First-principles data

* amorphous La2Si2O7, reaction La-O + H2S → La-SH + H-O of one molecule with one La-O bond, at one 2.64 Å bond picked for a low transition state and for a low product, with the attacked La bonded to 9 O, and the leaving O to 3 La at angles of 95° and 138° to the bond, in the product: r²SCAN+rVV10 (remark: a learned potential made the glass; other bonds change too; the attacked bond doesn't fully break) Bader charge of the attacked La 2.22 e, Bader charge of the leaving O -1.32 e, Bader charge of the molecule's S -0.63 e, Bader charge of the transferred H 0.60 e